Simulation summary

1. polar o-ZrO₂ with 12.5% of the cations replaced by Y and 3.12% of the O sites left vacant as compensation, biaxially strained (0%) (001) film, one Zr₂₈Y₄O₆₂ special quasi-random supercell, monodomain state, direction 1 the long axis and direction 3 the polar axis, with P measured from fluorite: r²SCAN (remark: not checked against measurements; a more distorted form of the stress-free polar phase is lower) elastic constant C44 71 GPa, elastic constant C55 65 GPa, elastic constant C66 96 GPa
2. Ca,W-codoped polar orthorhombic HfO₂ (Pca2₁) with 6.25% Ca and 6.25% W on the cation sites, fully relaxed, one Hf₂₈Ca₂W₂O₆₄ special quasirandom structure (SQS), single-domain, x_1 along the long axis and x_3 along P, with P referenced to fluorite: r2SCAN+rVV10 (remark: not checked against measurements) elastic constant C44 91 GPa, elastic constant C55 90 GPa, elastic constant C66 129 GPa